DFT results

AsGa3InSb3 (Amm2, #38), neutral Cu_i defect, 32-atom supercell / r2SCAN+D3(BJ)-ATM / computed electronic gap between occupied and empty levels 0.000 eV
HfTi2VO8 (Pm), neutral Hf-on-Ti antisite (site 2 of 2), 24-atom cell / HSE06 hybrid DFT / computed electronic gap between occupied and empty levels 2.729 eV / net spin magnetization integrated over the cell 2 μB / largest atomic spin magnetic moment 0.795 μB
Al2GaNP2 (P3m1, #156), Hg_Ga defect, 1 out of 4 / TPSS / computed electronic gap between occupied and empty levels 0.000 eV
Al3In2Sb5 (Cm, #8), Pb_In defect (site 1 of 2), 1 out of 6 / DFT (PBE) / computed electronic gap between occupied and empty levels 0.000 eV
Ag5IO6 (R-3c, #167), Hg_Ag defect (9-fold site), 1 out of 10 / DFT (PBEsol) / computed electronic gap between occupied and empty levels 0.000 eV
Pb3Se2Te (C2/m), As substituting for Se (site 2 of 2), 8.33% As / DFT-LDA / computed electronic gap between occupied and empty levels 0.000 eV
germanium-III, neutral Cu_i defect, 24-atom supercell / DFT-LDA / computed electronic gap between occupied and empty levels 0.000 eV
Mo2S2SeTe (P3m1, #156) / HSE06 hybrid DFT / computed electronic gap between occupied and empty levels 0.000 eV
Ge7Si (P-43m, #215), C_Ge defect (next to 4 Ge), 1 out of 56 / DFT (PBE) / computed electronic gap between occupied and empty levels 0.000 eV
GeN4Si2 (P21/m, #11), neutral N_i defect, 28-atom supercell / HSE06@PBE / computed electronic gap between occupied and empty levels 2.817 eV / net spin magnetization integrated over the cell 1 μB / largest atomic spin magnetic moment 0.293 μB
GeSi (Ama2, #40), neutral V_Ge defect (next to 3 Ge and 1 Si), 32-atom supercell / DFT-LDA / computed electronic gap between occupied and empty levels 0.000 eV
antimony sulphoiodide (SbSI) (Pnma, #62), neutral Sb_I defect, 24-atom supercell / HSE06@PBE / computed electronic gap between occupied and empty levels 0.717 eV
WSSe (P-6m2), neutral W vacancy (next to 6 S), 24-atom cell / PBE+D3(BJ) (remark: doubtful: the moment doesn't fit the electron count, so bands are partly filled on this k-mesh) / computed electronic gap between occupied and empty levels 0.000 eV
CGe2Si2Sn (P3m1, #156), Ga_Sn defect (4-fold site), 1 out of 6 / PBE0 / computed electronic gap between occupied and empty levels 0.000 eV
Pb4SnTe5 (C2/m), neutral Sn-on-Te antisite (next to 5 Pb and 1 Sn), 30-atom cell / DFT (PBEsol) / computed electronic gap between occupied and empty levels 0.000 eV
AgCl6CsKSc (F-43m, #216), Hg_Ag defect, 1 out of 4 / r2SCAN meta-GGA / computed electronic gap between occupied and empty levels 0.000 eV
Al5GaSb6 (Pm, #6), neutral V_Sb defect (site 4 of 6), 24-atom supercell / mBJ / computed electronic gap between occupied and empty levels 0.000 eV
spinel cadmium gallium oxide, neutral V_Cd defect, 28-atom supercell / HSE06 hybrid DFT / computed electronic gap between occupied and empty levels 1.343 eV / net spin magnetization integrated over the cell 2 μB / largest atomic spin magnetic moment 0.446 μB
CdPbSeTe (R3m, #160) / DFT (PBE) / computed electronic gap between occupied and empty levels 0.153 eV
HfO4V (P21, #4), neutral Li_i defect, 24-atom supercell / PBE0 / computed electronic gap between occupied and empty levels 1.950 eV / net spin magnetization integrated over the cell 5 μB / largest atomic spin magnetic moment 1.403 μB
Ge3Si (P3m1, #156), neutral V_Ge defect (site 5 of 6), 32-atom supercell / DFT (PBEsol) / computed electronic gap between occupied and empty levels 0.000 eV
MgSnN2 (R3m), S substituting for N (next to 3 Mg and 1 Sn), 1 in 14 / r2SCAN meta-GGA / computed electronic gap between occupied and empty levels 0.000 eV
lead disulfide (PbS2) (I4/mcm, #140), neutral V_S defect, 24-atom supercell / DFT-LDA / computed electronic gap between occupied and empty levels 0.000 eV
BiSb3Se2Te4 (P1, #1), neutral V_Te defect (next to 1 Bi and 5 Sb), 30-atom supercell / r2SCAN+rVV10 / computed electronic gap between occupied and empty levels 0.168 eV